r2SCAN gives YRh$_{2}$Ga$_{3}$ (space group P6/mmm) a cell volume per atom of 17 Å³ per atom.
HSE12s+SOC predicts that Sr2Ni2Ru2Si3Ge (space group C2) (-0.75% biaxial strain in the (001) plane) has a cell volume per atom of 17 Å³ per atom.
PET-OMAD-S (machine-learned potential) predicts that Hg$_{8}$Se$_{5}$Te$_{3}$ (space group P3m1) has a cell volume per atom of 31 Å³ per atom.
PET-OMat-S+D3(BJ) (machine-learned potential) gives MgCdSTe (space group P3m1) (+0.5% strain applied along the [0001] axis) a cell volume per atom of 29 Å³ per atom.